According to PBEsol, orthorhombic V6ZrHfGe4 [#38] (biaxial ε∥ = +2.4%, (001) plane) has an energy difference ΔE with respect to the unstrained lattice of 15.48 meV per atom and a mean biaxial stress (tension positive) of 6.598 GPa. At the r2SCAN level, tetragonal CrRaS2 [#129] shows a DOS within ~0.2 eV of EF of 0.179 states/eV per atom, a spin polarisation in the vicinity of the Fermi level of 100 %, a polycrystalline shear modulus in the Voigt-Reuss-Hill approximation of 28.20 GPa, a polycrystalline Young's modulus (Hill) of 72.22 GPa, a C11 of 103.2 GPa and a C12 of 57.30 GPa. According to rev-vdW-DF2, monoclinic Sn4Zn3GeO8 [#6] (at p = 3 GPa) has a lattice constant a of 6.111 Å, a b of 3.362 Å, a cell parameter along the c axis of 11.83 Å, a mass per unit volume of 5.961 g/cm3, an avg. NN distance rNN of 2.034 Å and a d_avg (Zn site to first-shell neighbours) of 2.039 Å. Measurements on unstrained PbO (massicot, Pbcm) find a band gap of 2.8 eV. According to revTPSS, orthorhombic plumbous oxide (biaxial ε∥ = +2.4%, (100) plane) has a calculated band gap of 2.03 eV. According to r2SCAN, orthorhombic GaCsTe2 [#40] has a heat of formation of -0.85 eV atom⁻¹. At the HSE12 level, orthorhombic MnBAsO [#26] (at p = 3 GPa) shows a calculated band gap of 0.00 eV. At the r2SCAN level, orthorhombic NiCo3Ir [#44] shows a magnetization M of 0.00 μ_B/atom. At the HSE06 level, rhombohedral CoOsZr2 [#166] (biaxial ε∥ = -1.5%, (110) plane) (remark: not the ground state) shows a magnetization M of 0.00 μ_B/atom. According to PBEsol+U, tetragonal Cu2Ba2PSbF2 [#99] has a DOS within ~0.2 eV of EF of 0.353 states/eV per atom. According to EV93, orthorhombic CrTi5 [#65] has a DOS within ~0.2 eV of EF of 1.227 states/eV per atom. At the HSE06 level, tetragonal AlAgSiO4 [#82] shows a calculated band gap of 3.90 eV. According to r²SCAN+rVV10, trigonal Bi2MgO6 [#162] (remark: doubtful: it includes the strain energy of another functional's geometry) has a heat of formation of -1.38 eV atom⁻¹. According to PBEsol, monoclinic V2HfC2 [#5] has a heat of formation of -0.54 eV atom⁻¹. At the PBEsol level, AgIn3As2Te2 [P-4m2] (+2.25% shear strain between [001] and [100]) shows an energy difference ΔE with respect to the unstrained lattice of 1.167 meV per atom and a shear component of the stress tensor of 0.551 GPa. At the HSE06 level, triclinic WV2SiGe5 [#1] shows a cell volume per atom of 14.2 Å³/atom. According to PBEsol, tetragonal SrPbO3 (strontium metaplumbate) [#140] (remark: without LO-TO splitting) has a highest optical phonon frequency at Γ of 601 cm-1. According to HSE06, Ti5Pt3Ni2Ge5 [C2] (at 5 GPa) has a lattice constant a of 12.85 Å, a b of 5.746 Å, a cell parameter along the c axis of 9.078 Å, a mass per unit volume of 9.101 g/cm3, an avg. NN distance rNN of 2.449 Å and a shortest Ni–neighbor distance in the first coordination shell of 2.425 Å. According to LDA, LaMnTiSn2 [I-4m2] (remark: doubtful) has a minimum optical phonon frequency ω_min at the Γ point (imaginary modes negative) of 44.30 cm-1. When UAs (Fm-3m) is measured, the ordered moment is 1.89 μB (for U). At the mTASK level, hexagonal UAs (uranium monoarsenide) [#194] (relaxed from the NiAs structure type) shows a DOS within ~0.2 eV of EF of 1.248 states/eV per atom, a mean magnitude of the group velocity on the Fermi surface of 1.092 10⁵ m/s, a spin polarisation in the vicinity of the Fermi level of 100 % and a maximum site-projected spin moment of 2.841 μB. According to SevenNet-0 (machine-learned potential), Sc2AsSbO8 [Cmmm] has a cell volume per atom of 11.6 Å³/atom. According to r2SCAN, rhombohedral Al3B4N6As [#160] (biaxial ε∥ = +0.8%, (0001) plane) (remark: doubtful: a label or description may not fit the structure that was computed) has a maximum first-shell As–neighbour separation r_max of 1.944 Å. At the LDA+U+SOC level, tetragonal Ru2NdAsP [#107] (with the lattice vectors of LaRu2AsP) shows a magnetization M of 0.60 μ_B/atom. At the rMS-RPBEl level, tetragonal AlAg2BaS4 [#121] (remark: doubtful: it includes the strain energy of another functional's geometry) shows a heat of formation of -0.89 eV atom⁻¹. At the r2SCAN level, trigonal Al4Ga2P5As [#156] shows a calculated band gap of 1.66 eV.